Simulation summary

## Zn2InPTe2 (Imm2)
hybrid DFT (HSE06) results
computed bandgap energy: 1.81 eV

## CsS10Sn4Y (Cm, monoclinic)
hybrid DFT (HSE06) results
computed bandgap energy: 2.57 eV

## Al2InO6Ti (R-3, rhombohedral)
r2SCAN+U results
computed bandgap energy: 4.03 eV

## CuHf2O5 (P21/c)
DFT (r2SCAN) results
computed bandgap energy: 1.22 eV

## Al2BeN4Si (Pmn21, orthorhombic)
GW (G0W0@r2SCAN) results
computed bandgap energy: 7.26 eV

## BaSrY2S5 (Pnma)
DFT (r2SCAN) results
computed bandgap energy: 1.96 eV

## NbO5V (P42/m, tetragonal)
DFT (r2SCAN) results
computed bandgap energy: 1.99 eV

## Cu3LiSiTe4 (P2221, orthorhombic)
HSEsol results
computed bandgap energy: 0.43 eV

## zinc-blende BrCu
DFT (r2SCAN) results
computed bandgap energy: 0.88 eV
measured: band gap = 2.94 eV (cubic, 293 K)

## Ti3MoN5 (P-6m2)
DFT (r2SCAN) results
computed bandgap energy: 0.00 eV

## NbRuS4 (C2/c, monoclinic)
r2SCAN+rVV10 results
computed bandgap energy: 0.38 eV

## Zn4Sn5Sb6Te (F-43m)
r2SCAN+rVV10 results
computed bandgap energy: 0.27 eV

## Ba3Mn4Hg2As4 (P-3m1)
DFT (r2SCAN) results
computed bandgap energy: 0.00 eV

## Ga2O (I-42d, tetragonal), spin-restricted
DFT (r2SCAN) results
computed bandgap energy: 0.00 eV

## CoNbO6Sn (P42nm, tetragonal)
r2SCAN+U+rVV10 results
computed bandgap energy: 2.02 eV

## F6GePt (Fm-3m, cubic)
hybrid DFT (HSE06) results
computed bandgap energy: 2.94 eV

## BiCl8Sb (P-1, triclinic)
hybrid DFT (HSE06) results
computed bandgap energy: 2.99 eV

## AsBa2FO4 (C2/m, monoclinic)
DFT (r2SCAN) results
computed bandgap energy: 5.03 eV

## Ag2NbO3 (C2/m, monoclinic)
DFT (r2SCAN) results
computed bandgap energy: 0.00 eV

## Al4LaSi3 (C2/m, monoclinic)
DFT (r2SCAN) results
computed bandgap energy: 0.00 eV

## LiTcO4 (P-1)
hybrid DFT (HSE06) results
computed bandgap energy: 4.79 eV

## CuHgO2 (I41/a, tetragonal)
hybrid DFT (HSE06) results
computed bandgap energy: 2.06 eV

## Ag3As2Cs3 (R-3m, rhombohedral)
hybrid DFT (HSE06) results
computed bandgap energy: 1.96 eV

## CsO4Os (I41/a, tetragonal)
DFT (r2SCAN) results
computed bandgap energy: 0.11 eV

## Ca3ScAlSb4 (Pnma)
DFT (r2SCAN) results
computed bandgap energy: 0.49 eV

## BiMoO4 (C2/c, monoclinic), spin-restricted
r2SCAN+rVV10 results
computed bandgap energy: 0.00 eV

## O24Sb7Y9 (R3m, rhombohedral)
hybrid DFT (HSE06) results
computed bandgap energy: 3.88 eV

## Lu2Pd3S6 (Im-3m, cubic)
hybrid DFT (HSE06) results
computed bandgap energy: 2.54 eV

## Al3AuS5 (P3m1, trigonal), spin-restricted
r2SCAN+rVV10 results
computed bandgap energy: 0.47 eV

## CrNiO3 (R3c, rhombohedral)
r2SCAN+U results
computed bandgap energy: 0.00 eV

## Co3Au (P63/mmc)
DFT (r2SCAN) results
computed bandgap energy: 0.00 eV

## S3Sc2 (Fddd, orthorhombic)
hybrid DFT (HSE06) results
computed bandgap energy: 1.92 eV
measured: band gap = 2.78 eV